{"compound": "alpha-Ti", "space_group": "P63/mmc", "system": "In on Ti's site", "method": "PBEsol", "remark": "this method missed its lab check", "ΔEf at a hydrostatic volume change ΔV/V0 = -1.5% [meV]": 44, "ΔEf at a hydrostatic volume change ΔV/V0 = +1.5% [meV]": -42, "strain-induced change in formation energy, (001) biaxial strain of -2% [meV]": 20, "strain-induced change in formation energy, (001) biaxial strain of +2% [meV]": 8, "ΔEf at -1% strain under uniaxial stress along [100] [meV]": 1, "ΔEf at +1% strain under uniaxial stress along [100] [meV]": 1}